crystal, symmetry, system, functional, result
PtYGe, Pnma, -, LDA, formation energy -1.2 eV/atom
GaCo2F7, P21/c, -, r2SCAN+U, density 4.63 g/cm³; energy above competing phases 27 meV/atom
WP2Se7, C2, -, r2SCAN+rVV10, density 4.95 g/cm³; energy above competing phases 42 meV/atom; cohesive energy 3.62 eV/atom
rock-salt VN, Fm-3m, (100) surface, r2SCAN, surface energy 1.2 J/m2
Be3ZnCu8O16, P-4m2, -, r2SCAN, calculated band gap 0.3 eV
Tl3GaSb4, Pm, -, r2SCAN+rVV10, density 8.17 g/cm³; energy above competing phases 65 meV/atom; cohesive energy 2.66 eV/atom; states at Fermi level 0.19 per eV per atom
GaNiCoAs, Pmn21, -, r2SCAN, density 8.24 g/cm³; energy above competing phases 61 meV/atom; cohesive energy 4.02 eV/atom; states at Fermi level 0.25 per eV per atom
Nb2SeS2, C2/c, -, r2SCAN+rVV10, volume 19 Å³/atom